## K(NH3)2NH2 (#20), (110)-oriented surface, outermost layer H, subsurface H and NH3
r2SCAN+rVV10 results
surface formation energy: 0.20 J/m²

## Bi2MnSe4 (C2/m), (101) surface, ending in Se over Se and Se
r2SCAN+rVV10 results
surface formation energy: 0.50 J/m²

## 6H-perovskite Ba3CaSb2O9, (100)-oriented surface, outermost layer 2 O, subsurface O
r²SCAN results
surface formation energy: 1.15 J/m²

## InP4N7 (#31), (010)-oriented surface, outermost layer In (out of InP2), subsurface 2 N, 2 P (out of InP2) and 3 N
r²SCAN results
surface formation energy: 0.94 J/m²

## K6Na3AlSb4 (#194), (10-12)-oriented surface, outermost layer a half layer of K, subsurface Sb
r2SCAN+rVV10 results
surface formation energy: 0.39 J/m²

## Ba8PtAu2 (#12), (001)-oriented surface, outermost layer Au, subsurface 4 Ba
r²SCAN results
surface formation energy: 0.35 J/m²

## FeSbO2F2 (C2/c), (301) surface, ending in FeSbO2F2 over FeSbO2F2
r2SCAN+U results
surface formation energy: 0.92 J/m²

## TbVB4 (#55), (100)-oriented surface, outermost layer B (out of TbVB2), subsurface B, TbVB (out of TbVB2) and B
r²SCAN results
surface formation energy: 2.95 J/m²

## chalcopyrite MgSiP2 (I-42d), (110) surface, ending in P over MgSi
r²SCAN results
surface formation energy: 0.90 J/m²

## Sr2CaSbN (P4/mmm), (100) surface, ending in half a plane of SrCaN over SrSb
r2SCAN+rVV10 results
surface formation energy: 1.05 J/m²

## body-centered cubic zirconium, (310)-oriented surface, outermost layer a half layer of Zr, subsurface Zr
r²SCAN results
surface formation energy: 1.60 J/m²
observed: Zr (α (hcp), P63/mmc): mean surface energy 1.9 J/m²

## KAuS5 (#72), (010)-oriented surface, outermost layer S, subsurface 2 S and AuS2
r²SCAN results
surface formation energy: 0.15 J/m²

## Cd2TeSe (#115), (112)-oriented surface, outermost layer Cd, subsurface CdTeSe
r2SCAN+rVV10 results
surface formation energy: 0.40 J/m²

## Tl2PdSe2 (Pbam), (100) surface, ending in Se over Tl
r2SCAN+rVV10 results
surface formation energy: 0.44 J/m²

## Ni3Fe4(PO4)6 (#2), (001)-oriented surface, outermost layer a half layer of O, subsurface FeO
r2SCAN+U results
surface formation energy: 0.61 J/m²

## Cu3AsS4 (#31), (010)-oriented surface, outermost layer Cu2S2, subsurface CuAsS2
r²SCAN results
surface formation energy: 0.29 J/m²

## Y4Co2InGe4 (#12), (010)-oriented surface, outermost layer Y4Co2InGe4, subsurface Y4Co2InGe4
r²SCAN results
surface formation energy: 1.65 J/m²

## Cr3GeN (#113), (100)-oriented surface, outermost layer Cr, subsurface CrGeN
r²SCAN results
surface formation energy: 1.56 J/m²

## K2PdS8O26 (#2), (001)-oriented surface, outermost layer O, subsurface O and K
r²SCAN results
surface formation energy: 0.09 J/m²

## LaCr2Si2C (#123), (001)-oriented surface, outermost layer a half layer of La, subsurface Si
r²SCAN results
surface formation energy: 1.48 J/m²

## B2 MnZn (#221), (110)-oriented surface, outermost layer MnZn, subsurface MnZn
r²SCAN results
surface formation energy: 1.49 J/m²

## HfTi2Te6 (#162), (0001)-oriented surface, outermost layer 3 Te, subsurface HfTi2
r2SCAN+rVV10 results
surface formation energy: 0.18 J/m²

## SrLaAuTe2S (#63), (100)-oriented surface, outermost layer SrLaAuTe2S, subsurface SrLaAuTe2S
r2SCAN+rVV10 results
surface formation energy: 0.77 J/m²

## La2O2Te (lanthanum oxytelluride) (#139), (101)-oriented surface, outermost layer a half layer of Te, subsurface O
r²SCAN results
surface formation energy: 0.86 J/m²